| Crystal | System | Method | Remark | Binding energy Eb of the hafnium 4f7/2 level with respect to the vacuum level of the surface without adsorbates (calibrated to one measured line) [eV] |
|---|---|---|---|---|
| aminated m-HfO2(001) with 3.8 bridging NH2/nm² and 3.8 bridging OH/nm² | surface Hf atom (bonded to 5 O and N, and to F of the adsorbate; 1.1 Å below the adsorbate-free surface's top heavy atom; Hf-O 2.08 to 2.32 Å, Hf-N 2.23 Å, Hf-adsorbate F 1.97 Å) beside reacted ClF3 (split into ClF (with no bond to the surface) and 2 × F (on Hf)), coverage 0.95 × 10¹⁴ cm⁻² | PBEsol ΔSCF on r2SCAN+rVV10 geometries | its lab check passed, but had no case like this; the surface is metastable, as it has a lower form; its calibration, in a metal, may not carry over; other products may be lower; less sure for a transition metal in a compound | 20.69 |